WMoCuAl9 in P312, Sn substituting for Al (site 4 of 4), 1 in 27
functional: DFT (PBEsol)
D(E) averaged from about 0.4 eV below to about 0.4 eV above E_F: 0.467 states/eV per atom

TiMnRh2 in P4/mmm
functional: DFT (PBEsol)
D(E) averaged from about 0.4 eV below to about 0.4 eV above E_F: 0.512 states/eV per atom
spin polarisation of the electronic states near the Fermi level: 4.83 %
largest local magnetic moment (spin contribution): 3.831 μB

Pd3PtSe8 in R-3
functional: r2SCAN meta-GGA
D(E) averaged from about 0.4 eV below to about 0.4 eV above E_F: 0.535 states/eV per atom
VRH shear modulus G: 14.59 GPa
isotropic Young's modulus in the Voigt–Reuss–Hill (VRH) scheme: 41.65 GPa
PdSe2–PtSe2 mixing energy (Pbca endmembers as reference): 0.544 meV atom⁻¹
Hill-averaged Poisson ratio: 0.428
longitudinal wave speed c_L in a polycrystal: 3.835 km s⁻¹

IrBa in No. 166
functional: DFT (PBEsol)
D(E) averaged from about 0.4 eV below to about 0.4 eV above E_F: 1.106 states/eV per atom
largest local magnetic moment (spin contribution): 0.122 μB

Al3Fe5B2 in No. 127, V(Al)× defect (15-fold site), simulation box of 40 atoms
functional: r2SCAN+rVV10
D(E) averaged from about 0.4 eV below to about 0.4 eV above E_F: 0.598 states/eV per atom
spin polarisation of the electronic states near the Fermi level: -32.04 %
largest local magnetic moment (spin contribution): 1.919 μB

Mo4Ti in No. 166
functional: r2SCAN meta-GGA
D(E) averaged from about 0.4 eV below to about 0.4 eV above E_F: 0.566 states/eV per atom

Ga5Co in No. 140
functional: DFT (PBEsol)
D(E) averaged from about 0.4 eV below to about 0.4 eV above E_F: 0.384 states/eV per atom

spinel VMg2O4, Nb(Mg) defect, on 1 of 8 sublattice sites
functional: mBEEF
D(E) averaged from about 0.4 eV below to about 0.4 eV above E_F: 0.298 states/eV per atom
spin polarisation of the electronic states near the Fermi level: 99.95 %
cell spin magnetic moment: 7 μB
largest local magnetic moment (spin contribution): 1.716 μB

Rh5GaS8 in F222, N substituting for S (next to 1 Ga and 3 Rh), 1 in 16
functional: rMS-RPBEl
D(E) averaged from about 0.4 eV below to about 0.4 eV above E_F: 0.386 states/eV per atom

SnSi4CGe4 in I-4m2
functional: SOGGA
D(E) averaged from about 0.4 eV below to about 0.4 eV above E_F: 0.169 states/eV per atom

Ga3Pt4ScLa2 in No. 115
functional: BEEF-vdW
D(E) averaged from about 0.4 eV below to about 0.4 eV above E_F: 0.716 states/eV per atom

AlAgBaH6 in No. 216, Zn(Al) defect, on 1 of 4 sublattice sites
functional: DFT (PBEsol)
D(E) averaged from about 0.4 eV below to about 0.4 eV above E_F: 0.102 states/eV per atom

MoTiSi in No. 157, Hf(Ti) defect, on 1 of 9 sublattice sites
functional: optB88-vdW
D(E) averaged from about 0.4 eV below to about 0.4 eV above E_F: 0.847 states/eV per atom

PtIr2 in No. 139, Pd(Pt) defect, on 1 of 9 sublattice sites
functional: DFT (PBEsol)
D(E) averaged from about 0.4 eV below to about 0.4 eV above E_F: 1.195 states/eV per atom

Co2MgB2 in No. 139, Li(Mg) defect, on 1 of 5 sublattice sites
functional: GAM
D(E) averaged from about 0.4 eV below to about 0.4 eV above E_F: 0.522 states/eV per atom

In4NAs3 in Amm2, P substituting for As (site 1 of 2), 1 in 12
functional: HSE06 hybrid DFT
D(E) averaged from about 0.4 eV below to about 0.4 eV above E_F: 0.104 states/eV per atom

La3Te4 in No. 220, V(Te)× defect, simulation box of 28 atoms
functional: DFT (PBEsol)
D(E) averaged from about 0.4 eV below to about 0.4 eV above E_F: 0.757 states/eV per atom

Ag6AuPd in No. 187
functional: DFT-LDA
D(E) averaged from about 0.4 eV below to about 0.4 eV above E_F: 0.273 states/eV per atom

Ni2TiSi2 in No. 139, Ti(Si)× defect, simulation box of 25 atoms
functional: BEEF-vdW
D(E) averaged from about 0.4 eV below to about 0.4 eV above E_F: 0.698 states/eV per atom

TiPtSe3Te in P3m1, In substituting for Pt, 1 in 4
functional: r2SCAN meta-GGA
D(E) averaged from about 0.4 eV below to about 0.4 eV above E_F: 0.448 states/eV per atom

CaAcOsO6 in P312, Br substituting for O, 1 in 18
functional: DFT (PBEsol)
D(E) averaged from about 0.4 eV below to about 0.4 eV above E_F: 0.463 states/eV per atom
spin polarisation of the electronic states near the Fermi level: 39.86 %
cell spin magnetic moment: 3.961 μB

Ga2NiSc6 in No. 189, Ni(Sc)× defect (13-fold site), simulation box of 27 atoms
functional: DFT (PBEsol)
D(E) averaged from about 0.4 eV below to about 0.4 eV above E_F: 1.198 states/eV per atom
spin polarisation of the electronic states near the Fermi level: 2.47 %
largest local magnetic moment (spin contribution): 0.123 μB

In4Ni2Sc3 in No. 174
functional: BEEF-vdW
D(E) averaged from about 0.4 eV below to about 0.4 eV above E_F: 0.467 states/eV per atom

ordered SrCuSb0.5As0.5 in No. 74
functional: DFT-LDA
D(E) averaged from about 0.4 eV below to about 0.4 eV above E_F: 0.121 states/eV per atom

Al2Mg5Ba in No. 71, Zn(Al) defect, on 1 of 16 sublattice sites
functional: MS-PBEl
D(E) averaged from about 0.4 eV below to about 0.4 eV above E_F: 0.416 states/eV per atom

TiWSiC3 in No. 156, N(C) defect (next to 1 Ti and 3 W), on 1 of 12 sublattice sites
functional: MS-PBEl
D(E) averaged from about 0.4 eV below to about 0.4 eV above E_F: 0.296 states/eV per atom

Ag5Au7 in No. 12, Pd(Ag) defect (next to 5 Ag and 7 Au), on 1 of 15 sublattice sites
functional: DFT (PBEsol)
D(E) averaged from about 0.4 eV below to about 0.4 eV above E_F: 0.275 states/eV per atom

L12 AgPt3 in Pm-3m, substitutional Er impurity at the Ag site, 1 in 8
functional: DFT (PBEsol)
D(E) averaged from about 0.4 eV below to about 0.4 eV above E_F: 0.963 states/eV per atom
spin polarisation of the electronic states near the Fermi level: -11.71 %
cell spin magnetic moment: 3.121 μB
largest local magnetic moment (spin contribution): 2.779 μB

MoFeRh14 in P4/mmm
functional: r2SCAN meta-GGA
remark: doubtful
D(E) averaged from about 0.4 eV below to about 0.4 eV above E_F: 1.105 states/eV per atom
spin polarisation of the electronic states near the Fermi level: 1.75 %
largest local magnetic moment (spin contribution): 3.432 μB

Ga4AuPd3Ca2 in No. 21, Al(Ga) defect (site 2 of 3), on 1 of 12 sublattice sites
functional: HSE12s
remark: doubtful: the cells may differ in a second way, such as a distortion that only some of them made, so their differences needn't come from the stated change
D(E) averaged from about 0.4 eV below to about 0.4 eV above E_F: 0.390 states/eV per atom

Sn6Se4S in No. 5
functional: r2SCAN meta-GGA
D(E) averaged from about 0.4 eV below to about 0.4 eV above E_F: 0.310 states/eV per atom

2H-NbS2 in P63/mmc, Ni substituting for Nb, 1 in 8
functional: GFN1-xTB (tight binding)
remark: doubtful: it relaxed to a cell whose proportions differ from the given one's by over 8%
D(E) averaged from about 0.4 eV below to about 0.4 eV above E_F: 0.808 states/eV per atom